Simulation summary

the gas-phase dissociative electron attachment e⁻ + NbBr → Nb + Br⁻
functional: CCSD(T)//ωB97X-D3(BJ)
remark: not checked against measurements
thermochemical threshold at 0 K: 0.63 eV

dissociative ionization of gas-phase NF2Cl by electron impact to give NF2⁺ + Cl + 2e⁻
functional: ωB97M-V//ωB97X-D3(BJ)
remark: not checked against measurements
thermochemical threshold at 0 K: 13.03 eV